DFT results

crystal & space group & theory & remark & result \\
\hline
VPrO3(21-1) surface & Pnma, #62 & r2SCAN+U & - & H2O adsorption energy at a metal or metalloid cation site -1.60 eV; CO adsorption energy at a metal or metalloid cation site -0.91 eV; cation-site adsorption energy of CO relative to that of H2O 0.70 eV \\
TcY6SrSi8O28 & P1, #1 & r2SCAN & - & mass per unit volume 4.09 g cm⁻³; energy of cohesion 6.68 eV atom⁻¹ \\
AuAgPt4(0001) surface & P3m1, #156 & RPBE & on the PtAg3 side of (0001), nearest to Pt & dissociative chemisorption energy of CH4 with fragments on neighbouring sites at the RPBE level 0.68 eV \\
TcCrAcNaO6 & Cm, #8 & HSE06 & - & calculated E_gap 1.11 eV \\